Simulation summary

compound & system & method & remark & work function with the adsorbate [eV] \\
\hline
TiN(111), with a full layer of O in the places of the next N, and H on one O in three & adsorbed product of the step O-H* + SiH3(NiPr2) → O-SiH3* + HNiPr2, coverage 1.08 per nm² & r2SCAN on r2SCAN+rVV10 geometries & an idealized termination; the product may have lower forms & 3.71 \\
bare Cu(111) & intact adsorbed NbF5, coverage 1.14 per nm² & r2SCAN on r2SCAN+rVV10 geometries & - & 5.14 \\
pristine Rh(111) & intact adsorbed SiMe3(OH), adsorbed at a surface density of 1.01 × 10¹⁴ per cm² & r2SCAN on r2SCAN+rVV10 geometries & - & 4.04 \\